crystal, symmetry, system, functional, result
SiGe, P3m1, -0.5% uniaxial strain along [1-100], DFT (LDA), "energy relative to the unstrained cell 0.303 meV/atom; uniaxial stress, positive in tension -0.837 GPa"
pyrochlore Y2Zr2O7, -, under biaxial strain of -0.8% in the (001) plane, DFT-r2SCAN, "energy relative to the unstrained cell 1.854 meV/atom; mean in-plane stress, positive in tension -2.883 GPa"